Simulation summary

[MACE-MPA-0 (machine-learned potential)] Al5Sb2P2As [C2]: Hill-averaged shear modulus GH = 34.52 GPa, aggregate Young's modulus Y (VRH) = 89.47 GPa, highest zone-center phonon frequency of the computed cell = 384.9 cm⁻¹, energy relative to the composition-weighted average of Al5P4As and Al5Sb4As in their I-4 forms = 26.47 meV atom⁻¹
[DFT-r2SCAN] NaLi3C2O6 [C2/m] (remark: doubtful): hole effective mass (harmonic mean over directions) = 3.112 m₀
[DFT-HSE06] GeSi5N8 [I-4]: calculated maximum bandgap in the neighbourhood of the Fermi energy = 5.211 eV, calculated E_gap (HOMO-LUMO) = 5.211 eV
[DFT (LDA)] orthorhombic ordered Mg0.8Cd0.2O (010) [Immm, no. 71], 4.3 Å film: average nearest-neighbor distance ⟨dNN⟩ = 2.103 Å, film thickness (nucleus to nucleus) = 2.682 Å, shortest interatomic distance d_min = 2.066 Å